Simulation summary

Q: What does DFT (PBEsol) give for Pb3SiGe2Sn2 (Fmm2)?
A: The N(E) within ~0.4 eV of E_F is 0.150 states/eV per atom and the formation energy referenced to the Pmm2 phases of Si2GeSn and Pb2GeSn is 34.39 meV atom⁻¹.